Calculated properties

HSE run on wurtzite AlN (P63mc), Sc on Al's site finished: nearest-neighbour Sc–N distance, charge state 0 = 2.02 Å, Sc displacement from the ideal lattice site, charge state 0 = 0.06 Å
HSE run on beta-Si3N4, substitutional Sc impurity at the Si site (ScSi) finished: nearest-neighbour Sc–N distance, charge state 0 = 1.96 Å, Sc displacement from the ideal lattice site, charge state 0 = 0.14 Å, nearest-neighbour Sc–N distance, charge state -1 = 1.97 Å, Sc displacement from the ideal lattice site, charge state -1 = 0.14 Å, nearest-neighbour Sc–N distance, charge state -3 = 1.99 Å, Sc displacement from the ideal lattice site, charge state -3 = 0.31 Å